Computed values

We ran HISS on a pair made of bismuth at a substitutional site and the nitrogen interstitial (Bi_Si–Nᵢ) in diamond cubic silicon (spin-polarized, total moment 0 μB at charge state +2 and 1 μB at charge state +1) (remark: such values missed their lab check) and found that its ΔE_rel at q = +2, initial geometry q = +1 is 0.19 eV, its SHR in charge state +2, from the geometry of charge state +1 is 8.1, its energy of the effective phonon mode at charge +2, 1D configuration coordinate for the +2/+1 transition is 23 meV, its ΔE_rel at q = +1, initial geometry q = +2 is 0.13 eV, its SHR in charge state +1, from the geometry of charge state +2 is 5.4 and its energy of the effective phonon mode at charge +1, 1D configuration coordinate for the +2/+1 transition is 23 meV.

When an N atom (in C8H21N2Si; bonded to H, C and Si; donating an H bond to O) of reacted SiH2(NHtBu)2 (split into C8H21N2Si (on Cu and O) and OH (with O from the slab, with no bond to the surface)) on bare Cu2O(111) (coverage 0.81 per nm²) is calculated with r²SCAN on r²SCAN+rVV10 geometries (remark: another termination may be more stable; the surface is metastable, as it has a lower form; includes a rearrangement of the slab; other products may be lower), the Bader atomic charge q(N) in the electronic ground state is -1.63 e, the final-state partial charge on N from Bader analysis, including the charge of the core hole is -1.39 e and the adsorbate's uptake of Bader electrons in response to core ionisation (overstates the charge transfer) is 0.20.

When Cu on Zn's site next to S on O's site in wurtzite ZnO (space group P63mc) (charge +2, C1 symmetry, local vibrational mode: the 2nd highest of 3 found about its light atoms, in a phonon gap) is calculated with r2SCAN meta-GGA (remark: its lab check passed, but had no case like this), the harmonic wavenumber is 297 cm^-1 and the harmonic wavenumber ω for the ³⁴S-labeled defect (³⁴S replacing its own ³²S) is 291 cm^-1.

We ran ωB97M-V/SMD//B3LYP-D4 on the second saddle point along the reaction coordinate for Si–O cleavage by OH⁻ in water (SiO₂ modeled as a Si(OSiH₃)F₂-OSiH₃ cluster) (4 further explicit waters, etchant at 1 mol/L, associative path; at this point: Si-O breaks) and found that its Wiberg bond order (WBO) of the silicon–oxygen bond to the leaving group is 0.09, its IAO-derived charge of the silicon center is 2.03 e and its IAO partial charge of the leaving oxygen atom is -1.04 e.

We ran rev-vdW-DF2 on a bilayer of GaSe-type GaInS2 (S-Ga-In-S from the bottom) on SnSe2 in AbC AbbA stacking (stacking listed bottom to top, anions in uppercase, layers strained to a common in-plane lattice constant) (remark: not checked against measurements) and found that its potential step ΔV (upper minus lower vacuum) is -247.3 mV, its ω_shear (rigid layers) is 16.3 cm^-1 and its layer-breathing phonon frequency with the layers treated as rigid is 26.6 cm^-1.

When an O atom (bonded to 2 In and 1 Ga; 3.06 Å from the defect) at an O vacancy holding one H (charge -1; as H on metal; the missing O was bonded to 2 In and 1 Ga; nearest metals Ga at 1.9 Å, In at 2.1 Å, In at 2.3 Å, In at 3.2 Å and Ga at 3.3 Å) in amorphous In-Ga oxide (In:Ga = 2:1) is calculated with r2SCAN meta-GGA (remark: not checked against measurements; a learned potential made the glass; metals trap two of the electrons, and in HSE06 such forms are almost never as stable as charge +1; without the cell's charged background, about 0.2 eV higher per unit of positive charge; with the core hole its sign may differ), the O 1s binding energy shift in the initial-state approximation, relative to the O mean in the pristine film is -0.65 eV and the initial-state contribution to the O 1s binding energy shift, referenced to the same atom with no defect present is -0.14 eV.

We ran r2SCAN meta-GGA on a Ga atom (bonded to 4 O at 1.78 to 1.92 Å) in amorphous InGaZnO_x (In/Ga/Zn molar ratio 2/1/3) (quenched structure 7, no defects) (remark: such values missed their lab check; a learned potential made the glass) and found that its ⁷¹Ga quadrupole coupling constant (C_Q) is 18.6 MHz and its asymmetry parameter of the nuclear quadrupole interaction is 0.79.

When the band of the up-and-down vibration of H bonded to three Mo (mixed with the in-plane vibration of H bonded to three Mo; one mode per cell) at the reacting site after the step Et* → CH2=CH2* + H* (earlier: Et is adsorbed alone) on Mo(110) (clean) (1.1 nm² supercell) is calculated with r²SCAN+rVV10 (remark: such values missed their lab check in r2SCAN+rVV10; the product may have lower forms), the harmonic wavenumber is 1188 cm^-1 and the ω_harm (D in place of H) is 840 cm^-1.

When amorphous HfO₂ with 5.0 HBr nm⁻² adsorbed on the clean surface (surface unit cell of 1.20 nm²) is calculated with r²SCAN+rVV10 (remark: a rebuilt layer, which a real surface needn't reach; from a provisional projection; one patch of a glass that a learned potential made), the ICOHP(H-O), mean for added H bonded to 1 O is -9.05 eV.

When a Ga atom (bonded to 5 O; to 6 O without the defect; 3.11 Å from the defect) at interstitial H (charge -1; as H on metal; nearest metals Zn at 1.7 Å, Ga at 1.7 Å, Zn at 2.5 Å, Ga at 2.9 Å and Ga at 3.1 Å) in amorphous gallium zinc oxide with an atomic Ga:Zn ratio of 5:1 is calculated with r2SCAN meta-GGA (remark: not checked against measurements; a learned potential made the glass; usually not the lowest form at this charge; without the cell's charged background, about 0.2 eV higher per unit of positive charge; with the core hole its sign may differ), the Ga 1s binding energy shift in the initial-state approximation, relative to the Ga mean in the pristine film is -0.36 eV and the initial-state contribution to the Ga 1s binding energy shift, referenced to the same atom with no defect present is -0.02 eV.

We ran HSE06 ΔSCF on r²SCAN+rVV10 geometries on a surface Zn atom (bonded to 3 S, and to O of the adsorbate; 0.3 Å below the adsorbate-free surface's top heavy atom) beside intact adsorbed acetylacetone (enol) on bare zinc-blende ZnS(110) (adsorbate coverage of 0.82 per nm²) (remark: its lab check passed, but had no case like this) and found that its EB(Zn 2p3/2) − EB(substrate Zn 2p3/2) is -0.06 eV.

We ran HSE06 hybrid DFT on interstitial O near the interface of amorphous HfO2 on amorphous InGaZnO4 (0.7 Å into the amorphous InGaZnO4 from interface 1, bonded to 1 In + 1 O at charge +1, bonded to 1 Ga + 1 In + 1 Zn at charge -2) (remark: one site in one model; this method missed its lab check; includes rebonding) and found that its ε_vert(+1→0) − E_VBM(a-InGaZnO₄) is 3.36 eV, its E_relax after vertical transition (+1 → 0) is 1.91 eV and its configuration coordinate displacement ΔQ for the +1/0 transition is 9.8 amu^½ Å.